Relaxed structures from a DFT study of rock-salt MgO with 4 Be for Mg in 16 formula units; one quasi-random cell, (001) film at +2% biaxial strain

They can include metastable forms, forms that only their symmetry keeps from distorting, and reference structures, such as a clean host or a free molecule. Many lattices were held, and may come from another functional. Learned potentials proposed many of the starting structures, and made any amorphous part.

A crystal, started in the rock salt structure (4 Be, 12 Mg and 16 O atoms), loosely relaxed in PBEsol while clamped as a (001) film:
32
Lattice="4.3553 4.2458 4.0346 4.2533 4.3514 -4.2365 -4.2492 4.2452 -4.1416" pbc="T T T"
Be 0.407 8.098 -7.793
O -2.041 6.471 -6.278
O 2.221 8.616 -4.579
Mg 0.15 8.534 -4.452
O -0.119 6.392 -4.408
O 2.002 4.416 -4.211
Mg 2.248 6.457 -4.249
Mg 4.317 8.738 -4.225
O 0.222 8.495 -2.373
O 4.205 4.46 -2.32
Mg 4.371 6.501 -2.276
O -0.096 4.326 -2.166
Mg 2.196 4.325 -2.212
Mg -0.077 6.414 -2.226
O 2.088 6.601 -2.191
O 4.331 8.772 -2.216
O -1.881 2.269 -2.087
Be 3.795 10.22 -1.904
Be -1.599 3.823 -1.774
Be 1.623 8.101 -1.782
O 1.964 8.447 -0.251
O 4.361 6.459 -0.195
Mg 6.491 6.51 -0.227
Mg 4.34 8.52 -0.179
O 0.049 2.348 -0.055
O 2.186 4.375 -0.132
Mg 2.286 6.365 -0.075
O 0.116 6.526 -0.083
Mg 2.038 2.198 -0.016
Mg 4.519 6.282 1.938
O 2.184 2.35 1.97
Mg 2.254 4.371 2.016

A crystal, started in the rock salt structure (4 Be, 12 Mg and 16 O atoms), relaxed in PBEsol while clamped as a (001) film:
32
Lattice="4.2564 4.2448 4.0357 4.3522 4.3524 -4.2376 -4.1503 4.2463 -4.1427" pbc="T T T"
O 0.315 8.563 -6.467
O -1.827 6.441 -6.274
Be 1.844 8.077 -6.091
O 2.222 8.547 -4.618
O 0.078 6.35 -4.371
Mg 2.301 10.587 -4.37
Mg 0.173 8.538 -4.284
O 2.509 4.338 -4.157
Mg 2.368 6.472 -4.24
Be 4.129 12.311 -3.904
Mg 4.427 6.546 -2.261
O 0.284 8.516 -2.273
O 0.261 4.318 -2.179
Mg 0.007 6.344 -2.216
O 2.196 6.602 -2.189
O 4.487 8.741 -2.213
O -1.956 2.235 -2.086
Mg 0.142 2.184 -2.077
Mg 2.244 4.299 -2.111
Be 3.883 10.153 -1.862
Be 1.72 8.13 -1.748
O 2.246 8.483 -0.32
O 4.384 6.433 -0.175
Mg 0.045 4.331 -0.093
O 2.263 4.376 -0.098
Mg 2.2 6.424 -0.052
O 0.062 6.462 -0.14
Mg 4.298 8.476 -0.123
Mg 2.04 2.051 -0.002
O 0.055 2.316 -0.038
O 2.143 2.305 1.979
Mg 2.238 4.333 1.997
